First-principles data

r²SCAN+rVV10 gives AuBrF (space group Imma, #74) a volume of 23.9 Å³ per atom.

DFT (r2SCAN) predicts that filled skutterudite UPt4Ge12 has a volume of 18.9 Å³ per atom.

r²SCAN+rVV10 predicts that Ba2SrCaSb2O (space group Immm) has a volume of 31.4 Å³ per atom.

DFT (r2SCAN) gives Ca3Ag2 (space group P4/mbm, #127) a volume of 28.8 Å³ per atom.